First-principles data

| Formula | Symmetry | Case | Method | Remark | Result |
|---|---|---|---|---|---|
| orthorhombic Ag2CdSiSe2Te2 | No. 42 | (110) surface, film thickness 15.1 Å | HSE06 | - | calculated band-gap energy 1.80 eV |
| monoclinic HfZrTiN2 | No. 8 | - | PET-MAD-S 1.6 (machine-learned potential) | - | polycrystalline transverse sound velocity 3.713 km s⁻¹; elastic Debye temperature θD 517.5 K |
| rhombohedral Ag4GeSb3Te8 | No. 166 | neutral Ge-on-Te antisite (next to 3 Ag and 3 Sb), 32-atom simulation cell, with respect to the elemental phases | optB86b-vdW | doubtful: it includes the strain energy of another functional's geometry | E_form 0.98 eV |
| tetragonal SrLaRh2N2 | No. 115 | C atom occupying a N lattice site, 1 in every 8 substituted | PBEsol | - | density of states within about 0.4 eV of the Fermi energy 0.361 states/eV per atom |
| tetragonal Y2GaSi2 | No. 127 | Zn atom occupying a Ga lattice site, 1 in every 6 substituted | MS-PBEl | - | density of states within about 0.4 eV of the Fermi energy 0.344 states/eV per atom |
| orthorhombic Ca3Zn2Cd2 | No. 71 | - | PET-MAD-S 1.6 (machine-learned potential) | - | modulus of rigidity (Hill average) 17.21 GPa; polycrystalline Young's modulus (Hill) 44.39 GPa; highest Gamma-point phonon wavenumber of the calculated cell 190.7 cm^-1; Ca3Zn4–Ca3Cd4 mixing energy (Immm endmembers as reference) -2.469 meV per atom; Voigt-Reuss-Hill Poisson ratio ν_VRH 0.290; polycrystalline P-wave velocity 3.651 km s⁻¹ |
| ScHf2Si2 | P4/mbm | (100) surface, 10.5 Å film | MACE-MPA-0 (machine-learned potential) | - | E_surf 2.06 J/m2 |
| cubic LaScZn4 | No. 216 | neutral Zn-site vacancy, simulation box of 24 atoms | PBEsol | - | density of states within about 0.4 eV of the Fermi energy 0.737 states/eV per atom |
| orthorhombic Sr2Pd3GaGe4 | No. 21 | Ca atom occupying a Sr lattice site, 1 in every 6 substituted | N12 | doubtful: it includes the strain energy of another functional's geometry | substitutional energy 0.08 eV |
| monoclinic CsK2InF4 | No. 8 | - | PET-MAD-S 1.6+D3(BJ) (machine-learned potential) | - | polycrystalline transverse sound velocity 1.464 km s⁻¹; elastic Debye temperature θD 174.4 K |
| tetragonal TaW7 | No. 115 | - | r2SCAN | - | ΔHf 0.08 eV/atom |
| NbCo7 | Fm-3m | neutral Nb vacancy, 32-atom cell | PBEsol | - | mean outward displacement of first-shell atoms from the defect site -0.116 Å; largest host-atom relaxation distance 0.116 Å |